Simulation summary

- hydroxylated (0001) surface of α-Al2O3 at a bridging OH coverage of 15.3 nm⁻², band of the O-H stretch of hydrogen-bonded OH bonded to two Al (one mode per cell) at the reacting site before the step O-H* + Hf(OMe)4 → O-Hf(OMe)3* + MeOH, 1.4 nm² cell: PBEsol (remark: not checked against measurements; rough, from few k-points) infrared intensity (per cell, summed over both in-plane directions) 710 km/mol
- α-cristobalite SiO2(101) with 4.9 single silanols per nm², band of the bend of OH bonded to Si (mixed with the Si-O stretch of OH bonded to Si; the lower in wavenumber of 2 such; 2 modes per cell) at the reacting site before the step O-H* + MoOCl4 → O-MoOCl3* + HCl, 1.6 nm² cell: rev-vdW-DF2 (remark: not checked against measurements) infrared intensity (per cell, field normal to the surface) 180 km/mol
- amorphous HfO2 with 6.7 OH per nm², band of the bend of OH bonded to two Hf (the 4th highest in wavenumber of 5 such; 2 modes per cell), 1.2 nm² cell: PBEsol (remark: not checked against measurements; one small patch, and a learned potential made the glass; rough, from few k-points) infrared intensity (per cell, summed over both in-plane directions) 300 km/mol
- clean 2×1-reconstructed Si(001) surface, band of the bend of GeH bonded to three Si (2 modes per cell) at the reacting site after the step AsH3(g) → AsH2* + H* (at the two atoms of one dimer (bare Si and bare Ge)), 2.4 nm² cell: PBEsol (remark: not checked against measurements; the product may have lower forms; rough, from few k-points) infrared intensity (per cell, summed over both in-plane directions) 790 km/mol